C2 Nb1 Si1 (P3m1, #156) | PET-OMat-S (machine-learned potential) | lowest zone-center optical phonon frequency (negative if imaginary) 138.3 cm-1
Ga1 Ni2 Sc1 (Fm-3m, #225) | vdW-DF-cx | DOS near EF (about ±0.2 eV) 0.593 states/eV per atom | average Fermi velocity 4.749 10⁵ m/s
B2 WMo (Pm-3m) | LDA (remark: doubtful) | average Fermi velocity 6.127 10⁵ m/s
rutile magnesium fluoride, uniaxially strained by -1% along [001] | PET-MAD-S 1.6 (machine-learned potential) | strain energy 0.617 meV per atom | applied uniaxial stress (σ > 0 for tension) -1.801 GPa